Computed values

1. N2 Sc1 V2 (Immm, orthorhombic): HSE (remark: doubtful: it includes the strain energy of another functional's geometry) E_form -1.34 eV atom⁻¹
2. Ag1 In2 (P4/mmm, tetragonal): optB88-vdW (remark: doubtful: it includes the strain energy of another functional's geometry) E_form 0.02 eV atom⁻¹